{"compound": "rhombohedral LiNaClBr", "space_group": "R3m, rhombohedral", "system": "neutral Vac(Br) center, 28-atom simulation cell", "method": "PBE", "average outward breathing displacement of the defect's nearest neighbours [Å]": -0.018, "maximum displacement of a host atom from its unrelaxed position [Å]": 0.151}
{"compound": "(11-20)-oriented rhombohedral FeNi surface", "space_group": "R-3m, rhombohedral", "system": "t_film = 6.2 Å", "method": "EAM (force field)", "surface energy σ [J/m²]": 1.9}
{"compound": "monoclinic VTa2MoO8", "space_group": "Cm, monoclinic", "method": "PBE", "ΔE_f [eV/atom]": -2.4}
{"compound": "(110)-oriented orthorhombic NiCoB2 surface", "space_group": "Amm2, orthorhombic", "system": "t_film = 4.1 Å", "method": "PBE", "remark": "doubtful: the gap is so narrow that the bands may be crossed or inverted", "calculated lowest direct bandgap [eV]": 0.084}
{"compound": "tetragonal TiSrO3", "space_group": "P4/mmm, tetragonal", "system": "neutral Vac(Sr) center, 30-atom simulation cell, +1.5% equibiaxial strain parallel to (001)", "method": "PBEsol", "remark": "doubtful", "net spin magnetic moment per cell [Bohr magnetons]": 0.412, "largest atomic spin magnetic moment [Bohr magnetons]": 0.037}
{"compound": "cubic CuPd2Li", "space_group": "Fm-3m, cubic", "system": "Fe(Pd) center, 1 out of 16", "method": "PBE", "lattice constant a [Å]": 6.000, "average distance from the dopant site to its 8 nearest neighbors [Å]": 2.621, "volumetric strain based on volume per atom [%]": -0.469}
{"compound": "FeTeS", "space_group": "Pmn21", "method": "MACE-MPA-0 (machine-learned potential)", "remark": "doubtful: it relaxed to a cell whose proportions differ from the given one's by over 8%", "bulk modulus K [GPa]": 78}
{"compound": "(001)-oriented monoclinic GeTi2O6 surface", "space_group": "C2, monoclinic", "system": "t_film = 17.8 Å", "method": "PBEsol", "electron affinity [eV]": 3.6}
{"compound": "TaWC", "space_group": "P3m1", "system": "neutral Ta-on-W antisite, 27-atom cell", "method": "WC", "density of states within about 0.4 eV of the Fermi energy [states/eV per atom]": 0.342}
{"compound": "trigonal Hg3CaSr2", "space_group": "P-3m1, trigonal", "method": "LDA", "density of states within about 0.4 eV of the Fermi energy [states/eV per atom]": 0.641}
{"compound": "(100)-oriented monoclinic PtNi surface", "space_group": "C2/m, monoclinic", "system": "t_film = 17.4 Å", "method": "PBEsol", "workfunction [eV]": 5.4}
{"compound": "(110)-oriented cubic CdSe surface", "space_group": "F-43m, cubic", "system": "t_film = 8.7 Å", "method": "PBE", "⟨d_NN⟩ [Å]": 2.622, "film thickness t from the outermost nuclear positions [Å]": 6.971, "minimum distance between any two atoms [Å]": 2.614}
{"compound": "(110)-oriented cubic ZnCdLaDy surface", "space_group": "F-43m, cubic", "system": "t_film = 5.2 Å", "method": "LDA", "⟨d_NN⟩ [Å]": 2.955, "film thickness t from the outermost nuclear positions [Å]": 2.983, "minimum distance between any two atoms [Å]": 2.888}
{"compound": "monoclinic Cd4S2TeSe", "space_group": "Pm, monoclinic", "method": "PET-OMAD-S (machine-learned potential)", "ΔE_f [eV/atom]": -0.5}
{"compound": "Cs3Mg3Br7Cl2", "space_group": "C2/m", "method": "SevenNet-0 (machine-learned potential)", "modulus of rigidity (Hill average) [GPa]": 7.17, "VRH-averaged elastic modulus E [GPa]": 18.72, "highest zone-center phonon frequency of the computed cell [1/cm]": 290.7, "ΔH_mix relative to CsMgCl3 (R-3m) and CsMgBr3 (R-3m) [meV/atom]": -0.748, "ν_H": 0.305, "longitudinal wave speed c_L in a polycrystal [km/s]": 2.634}
{"compound": "HgZnTe2", "space_group": "R3m", "system": "(11-20) surface, 4.4 Å film", "method": "PBE+D3(BJ)", "remark": "doubtful: it includes the strain energy of another functional's geometry", "surface energy σ [J/m²]": 0.3}